Computed values

[DFT-HSE06] NiPtBr6 in R-3 (remark: not the ground state; doubtful): reciprocal of the direction-averaged inverse hole effective mass = 0.846 mₑ
[DFT-PBEsol] Ag1 Ge1 Li1 O3 in #19: reciprocal of the direction-averaged inverse hole effective mass = 2.340 mₑ, polycrystalline shear modulus in the Voigt-Reuss-Hill approximation = 25.14 GPa, Hill Young's modulus EH = 67.70 GPa, highest Γ-point phonon frequency of the simulation cell = 784.5 cm⁻¹, VRH Poisson's ratio = 0.346, longitudinal wave speed cL in a polycrystal = 4.511 km s⁻¹
[GLLB-SC] BaBeAsH in P3m1: reciprocal of the direction-averaged inverse hole effective mass = 0.904 mₑ
[optPBE-vdW] Al1 N3 Sc2 in #10: reciprocal of the direction-averaged inverse hole effective mass = 0.330 mₑ
[HISS] Al4 Ga1 N5 in #82: reciprocal of the direction-averaged inverse hole effective mass = 0.656 mₑ, polycrystalline shear modulus in the Voigt-Reuss-Hill approximation = 135.6 GPa, Hill Young's modulus EH = 338.0 GPa, C11 = 367.5 GPa, C12 = 126.6 GPa, C13 = 171.5 GPa
[DFT-r2SCAN] Br1 Ca3 Cl1 S2 in #8 (remark: doubtful): reciprocal of the direction-averaged inverse hole effective mass = 1.350 mₑ
[r²SCAN+rVV10] Pb1 Se1 Te1 Zn1 in #160: reciprocal of the direction-averaged inverse hole effective mass = 0.356 mₑ
[DFT (LDA)] CsK2F3 in P-3m1 (remark: doubtful): reciprocal of the direction-averaged inverse hole effective mass = 3.673 mₑ